At the HISS level, an O-vacancy center near the interface of a nitrided SiO2 gate dielectric on polar-oriented 4H-SiC (nitrided SiO2/4H-SiC(0001) interface 1 (Si face), 3.9 Å into the a-SiO2, site coordinated by 2 Si) (remark: one site in one model; one charge is only metastable; the same calculation in HSE06 missed its lab check) shows a Fermi level above the 4H-SiC VBM at which charge states 0 and -1 have equal formation energy of 3.80 eV.